{"compound": "KHgAlF6", "space_group": "P-31c, no. 163", "method": "r²SCAN", "formation energy [eV atom⁻¹]": -2.94}
{"compound": "HfPd4Al5", "space_group": "P4/mmm, no. 123", "method": "r²SCAN", "formation energy [eV atom⁻¹]": -0.81}
{"compound": "ScZrFe2Si2C", "space_group": "Cm, no. 8", "method": "r²SCAN", "formation energy [eV atom⁻¹]": -0.60}
{"compound": "Rb3NpO4", "space_group": "P2/c, no. 13", "method": "r²SCAN", "formation energy [eV atom⁻¹]": -2.40}
{"compound": "Ba2Ca(PO4)2", "space_group": "C2/m, no. 12", "method": "r²SCAN", "formation energy [eV atom⁻¹]": -3.09}
{"compound": "RbK2NpO5", "space_group": "Immm", "method": "r²SCAN", "formation energy [eV atom⁻¹]": -2.42}
{"compound": "Hg3HfTe2F6", "space_group": "P-3m1, no. 164", "method": "r2SCAN+rVV10", "formation energy [eV atom⁻¹]": -2.20}
{"compound": "CsLiOs2O8", "space_group": "C2/m, no. 12", "method": "r²SCAN", "formation energy [eV atom⁻¹]": -1.36}
{"compound": "Mg2PtGe", "space_group": "P2_1/m, no. 11", "method": "r²SCAN", "formation energy [eV atom⁻¹]": -0.56}
{"compound": "Sn3Br5F", "space_group": "C2/m", "method": "r2SCAN+rVV10", "formation energy [eV atom⁻¹]": -0.98}
{"compound": "InCrSnCl6", "space_group": "P312, no. 149", "method": "r2SCAN+U+rVV10", "formation energy [eV atom⁻¹]": -1.16}
{"compound": "cobalt(II) sulfide", "space_group": "C2/m, no. 12", "method": "r2SCAN+rVV10", "formation energy [eV atom⁻¹]": -0.35, "measured": "CoS (P63/mmc): formation enthalpy -20.2 kcal/mol (298 K)"}